Simulation summary

Compound  Symmetry  Case  Method  Remark  Result  lab value
N2SI2  P2_1/c  -  r²SCAN+D3(BJ)  -  lattice parameter along the a axis 5.746 Å; b lattice parameter 12.46 Å; unit cell dimension c 8.090 Å; density 3.671 g cm⁻³; mean nearest-neighbour distance 1.755 Å; angle β between the conventional lattice vectors a and c 101.3 degrees  -
Co3Pt2NiSi3  P3m1  -  PBEsol  -  density of electronic states g(E) within roughly 0.4 eV on either side of the Fermi level 0.776 states/eV per atom  -
PdAl6Ge2  P31m  neutral Ge-on-Al antisite (11-fold site), 27-atom cell  HSE06  -  density of electronic states g(E) within roughly 0.4 eV on either side of the Fermi level 0.265 states/eV per atom  -
Co3Al  P-6m2  (11-20) surface plane, thickness t = 6.4 Å  WC  -  magnetization M 1.1 Bohr magnetons per atom  -
CaLa2Pd2  P4/mbm  (100) surface, 11.9 Å film  r²SCAN+SOC  -  vacuum work function 2.7 eV  -
BaZnCl4  Pbcn  neutral Cl-site vacancy (site 1 of 2), 24-atom cell, μi = μi(pure element)  r²SCAN+D4  doubtful: it includes the strain energy of another functional's geometry  defect formation energy 4.2 eV  -
Sr2MnWO6  P2_1/c  neutral O-site vacancy (site 1 of 3), supercell size: 40 atoms  r2SCAN  not the ground state  net μ_spin per cell 18 Bohr magnetons; largest atomic spin magnetic moment 4.257 Bohr magnetons  -
AlN  P42/mnm  (110) surface, 13.1 Å film  HSE12s  -  calculated energy band gap 3.7 eV  bulk AlN (wurtzite, P63mc): band gap = 6.2 eV (300 K, direct)
B3NPAs  Cm  (010) surface plane, thickness t = 7.4 Å  r²SCAN+D4  -  CBM depth below vacuum 4.2 eV  -
NbRh2Zn  I4/mmm  (100) surface plane, thickness t = 4.0 Å  HISS  -  vacuum work function 4.6 eV  -
HfZrTi2N4  P4mm  (110) surface, 6.6 Å film  LDA  -  density of electronic states g(E) within roughly 0.2 eV on either side of the Fermi level 0.352 states/eV per atom  -
Sc3In  Pm-3m  Zn atom occupying an In lattice site, sublattice concentration 1/8  PBEsol  -  substitution energy E_sub 0.8 eV  -
Ti3Rh2NiGaAl2  Amm2  -  SOGGA11  -  density of electronic states g(E) within roughly 0.4 eV on either side of the Fermi level 0.543 states/eV per atom  -
YNbSi  P4/nmm  (100) surface, 9.9 Å film  HSE06  -  calculated energy band gap 0.0 eV  -
KHI2  I4/mcm  -  HSE06  -  G_Hill 4.78 GPa; Hill Young's modulus EH 12.22 GPa; single-crystal elastic constant C11 18.26 GPa; single-crystal elastic constant C12 10.72 GPa; single-crystal elastic constant C13 4.21 GPa; single-crystal elastic constant C33 12.05 GPa  -
AgAlSe2  P-4m2  Pb substituting for Ag, 1 in 8  HSE06  doubtful: it includes the strain energy of another functional's geometry  substitution energy E_sub 2.0 eV  -
WPd8  I4/mmm  -  PBEsol  -  cell volume per atom 15 Å³/atom  -
potassium hexafluorobromate(V)  R-3m  (11-20) surface plane, thickness t = 7.7 Å  PBEsol  -  surface formation energy 0.0 J/m^2  -
RuGa2  Fddd  -  PBEsol  -  cell volume per atom 14 Å³/atom  -
Fe2Al3Si  Fd-3m  Pt atom occupying a Fe lattice site, sublattice concentration 1/8  optB88-vdW  doubtful: it includes the strain energy of another functional's geometry  substitution energy E_sub -0.6 eV  -
Cd2OS  Cm  (010) surface, 3.9 Å film  LDA  -  ionisation energy 6.2 eV  -
Ti  P6/mmm  -  vdW-DF3-opt1  -  density of electronic states g(E) within roughly 0.4 eV on either side of the Fermi level 1.218 states/eV per atom  -
Mg5Sc3  I4/mmm  neutral Mg-on-Sc antisite (8-fold site), 32-atom cell  PBEsol  -  density of electronic states g(E) within roughly 0.4 eV on either side of the Fermi level 0.894 states/eV per atom  -
InAlPAs  P-4m2  neutral Al on the P site, 32-atom cell, μi = μi(pure element)  LDA  doubtful: it includes the strain energy of another functional's geometry  defect formation energy 2.8 eV  -